Simulation summary

Within transition-state theory on r2SCAN+rVV10, the reaction [C6H6N]* + HfCp2Cl2 → Cl* + [C6H6N]Hf(C5H5)2Cl* (HfCp2Cl2 = dichlorobis(cyclopentadienyl)hafnium) at a full inhibitor layer of aniline (bound by aniline → C6H6N* + ½ H2; 2.7 per nm²) on clean tungsten (110) surface (at a gas pressure of 10 Pa, in a 1.48 nm² simulation cell) (remark: not checked against measurements; an unconfirmed saddle; with estimated vibrations) is found to have a lg(A/s⁻¹) for the forward reaction of the adsorbed reactant, T = 250 °C of 12.0 and a common logarithm of the forward reaction rate coefficient (per second, from the adsorbed state) at 250 °C of 0.2.

The reaction SiMe2(nOct)(NMe2) → SiMe2(nOct)* + NMe2* (SiMe2(nOct)(NMe2) = (dimethylamino)dimethyl(octyl)silane) on a-HfO2 with an OH site density of 6.7 sites/nm² (at a gas pressure of 10 Pa, in a 2.39 nm² simulation cell) was studied in transition-state theory on r2SCAN+rVV10 (remark: this method missed its lab check on sticking probabilities; includes a rearrangement of the surface; one patch of a glass that a learned potential made; with estimated vibrations), where its lg(A/s⁻¹) for the forward reaction of the adsorbed reactant, T = 250 °C equals 10.1 and its common logarithm of the forward reaction rate coefficient (per second, from the adsorbed state) at 250 °C equals -4.7.

Within transition-state theory on r2SCAN+rVV10, the reaction Ru(tmm)(CO)3 → Ru(tmm)(CO)2* + CO* (Ru(tmm)(CO)3 = tricarbonyl(trimethylenemethane)ruthenium) at a full inhibitor layer of octylphosphonic acid (bound by OctPO3H2 → PC8H18O3* + ½ H2; 5.4 per nm²), less one molecule per cell, on clean copper (111) surface (at a gas pressure of 10 Pa, in a 1.48 nm² simulation cell) (remark: not checked against measurements; a structure isn't fully relaxed; a surface atom is drawn up, over an unknown barrier; from a constrained structure, not a true saddle; the inhibitors move aside, over an unknown barrier; the reference layer relaxed to a lower form; with estimated vibrations) is found to have a lg(A/s⁻¹) for the forward reaction of the adsorbed reactant, T = 250 °C of 12.6 and a common logarithm of the forward reaction rate coefficient (per second, from the adsorbed state) at 250 °C of -24.9.

Within transition-state theory on r2SCAN+rVV10, the reaction [C6H5O3P]H* + MoCl5 → [C6H5O3P]MoCl4* + HCl at a full inhibitor layer of phenylphosphonic acid (bound by PhPO3H2 → PC6H6O3* + ½ H2; 4.5 per nm²) on pristine (100) surface of TiN (at a gas pressure of 10 Pa, in a 1.78 nm² simulation cell) (remark: not checked against measurements; each molecule is taken to wait as the bound ion; from a constrained structure, not a true saddle; the adsorbed precursor is ionized, so this holds only at about one per cell; with estimated vibrations) is found to have a lg(A/s⁻¹) for the forward reaction of the adsorbed reactant, T = 400 °C of 10.8 and a common logarithm of the forward reaction rate coefficient (per second, from the adsorbed state) at 400 °C of -14.3.

The reaction HfCp(NMe2)3 → Hf(C5H5)(NMe2)2* + NMe2* (HfCp(NMe2)3 = (cyclopentadienyl)tris(dimethylamido)hafnium) at a full inhibitor layer of butyl(dimethylamino)dimethylsilane (bound by SiMe2(nBu)(NMe2) → SiC8H20N* + ½ H2; 1.9 per nm²) on clean ruthenium (0001) surface (at a gas pressure of 10 Pa, in a 1.57 nm² simulation cell) was studied in transition-state theory on r2SCAN+rVV10 (remark: not checked against measurements; the inhibitors move aside, over an unknown barrier; with estimated vibrations), where its lg(A/s⁻¹) for the forward reaction of the adsorbed reactant, T = 250 °C equals 8.4 and its common logarithm of the forward reaction rate coefficient (per second, from the adsorbed state) at 250 °C equals -16.3.